Crystal, Space group, System, Method, Remark, Result
CoNi2GeSi2, Pm, "(001) biaxial strain, ε = +1.5%", PBEsol, -, "density of states within about 0.4 eV of the Fermi level 0.277 states/eV per atom; energy relative to the unstrained cell 3.409 meV/atom; mean in-plane stress, positive in tension 3.127 GPa"
TiNb5N6 (titanium niobium nitride), Cmmm, -, LDA (VWN), -, density of states within about 0.4 eV of the Fermi level 0.475 states/eV per atom
delta-molybdenum mononitride, P6_3mc, "(0001) biaxial strain, ε = +1%", LDA, -, density of states within about 0.4 eV of the Fermi level 0.404 states/eV per atom
AlB3P4, C2/m, -, PBE+D3(BJ), doubtful, density of states within about 0.4 eV of the Fermi level 0.145 states/eV per atom